r2SCAN run on TiCr3B8 in R3m, non-spin-polarized finished: V/N = 7.9 Å^3/atom
r2SCAN run on Cs2PbCdO4(101) slab in I-4 (remark: may be polar) finished: surface energy = 0.48 J/m2
r2SCAN run on CuFeO(AsO4) in Pnnm finished: V/N = 13.3 Å^3/atom
r²SCAN+U run on LaCu6Ta4Tc4O24 in P23 finished: maximum on-site magnetic moment = 1.55 μB, Js = 0.00 T